DFT results

r2SCAN+rVV10 run on antipolar orthorhombic Pbca ZrO₂ with a lanthanum cation fraction of 6.25% and a compensating oxygen-vacancy concentration of 1.56% of O sites, epitaxially strained to the (111) plane of the polar phase at -3% biaxial strain, in its own lowest-energy orientation, single Zr₃₀La₂O₆₃ SQS finished: average AIM (Bader) charge of La = 2.12 e, average AIM (Bader) charge of Zr = 2.68 e, average AIM (Bader) charge of O = -1.34 e